First-principles data

| Compound | Symmetry | System | Functional | Density of states within about 0.4 eV of the Fermi level [states/eV per atom] |
|---|---|---|---|---|
| CuO (copper monoxide) | F-43m | O-site N, with 12.5% nitrogen | revPBE | 0.985 |
| alpha-tungsten silicide | - | W-site vanadium, 1 of 9 replaced | DFT (PBEsol) | 0.177 |
| WRbN2F | P4/mmm | - | LAK | 0.320 |
| CaBe2Ge2 | P4/nmm | neutral Ge vacancy (4-fold site), 30-atom cell | revTPSS | 0.164 |